First-principles data

Within MS0, oxygen incorporated on the nitrogen sublattice (next to 2 In, 2 Sc and 2 Y) in monoclinic In₃Sc₄YN₈ in C2/m, No. 12 (site fraction 1/16) is found to have a theoretical largest spacing between adjacent energy levels near the Fermi level of 1.431 eV and a theoretical E_gap (HOMO-LUMO) of 0.000 eV. Selenium incorporated on the platinum sublattice in pyrite platinum pernitride (site fraction 1/16) was studied in LDA, where its theoretical largest spacing between adjacent energy levels near the Fermi level equals 0.866 eV and its theoretical E_gap (HOMO-LUMO) equals 0.866 eV.